tetragonal WMo₂SiN₂ in P4mm; DFT-r2SCAN (remark: doubtful); mean radius of the first coordination shell around the tungsten site 2.135 angstrom